- scheelite-type SrMoO4 (I41/a): DFT (r2SCAN) calculated max. energy gap near E_F 4.123 eV, calculated occupied-unoccupied gap 4.123 eV
- MgSnO2 (Pmm2): HISS calculated E_g^dir 2.946 eV
- MgBi2Te4, 2D slab: hybrid DFT (HSE06) electron affinity χ 3.94 eV
- B1 InP, phosphorus-site tellurium (Te_{P}), sublattice concentration 1/27: DFT-LDA (remark: doubtful) density of states within about 0.4 eV of the Fermi energy 0.417 states/eV per atom
- InSbS (C2/m), 2D slab, 1-layer: r²SCAN+D4 CBM effective mass 0.27 m_e
- TaMo3 (C2/m): optB88-vdW density of states within about 0.2 eV of the Fermi energy 0.479 states/eV per atom
- Sc4Os7Ge6 (Im-3m), neutral Os vacancy (6-fold site), 34-atom cell: BEEF-vdW density of states within about 0.4 eV of the Fermi energy 0.688 states/eV per atom
- RhCu5 (P4/mmm), (110) facet, film 7.3 angstroms in thickness: vdW-DF-cx (remark: doubtful) density of states within about 0.2 eV of the Fermi energy 0.847 states/eV per atom